## Bi2 Se1 Te2, sheet
DFT-PBE results
remark: doubtful
ionization potential: 5.9 eV

## Ga4Te2SeS (P3m1), -2.4% uniaxial strain along [11-20], other dimensions held
PBE+D3(BJ) results
energy relative to the unstrained cell: 4.380 meV/atom
uniaxial stress, positive in tension: -2.147 GPa

## rhombohedral ordered InTe0.5Se0.5 (R3m)
r2SCAN+D3(BJ) results
computed smallest direct gap: 0.352 eV

## rhombohedral C3 Hf1 N6 Sr1 (R3)
DFT-PBEsol results
lowest optical phonon at the zone centre (negative if imaginary): 91.25 cm⁻¹